DFT results

## 1T-TaS2 (P-3m1), Pt substituting for Ta, 1 in 9
rVV10 results
DOS within ~0.4 eV of E<sub>F</sub>: 0.482 states/eV per atom

## Ag<sub>6</sub>InSn (P-6m2, No. 187)
optPBE-vdW results
DOS within ~0.4 eV of E<sub>F</sub>: 0.307 states/eV per atom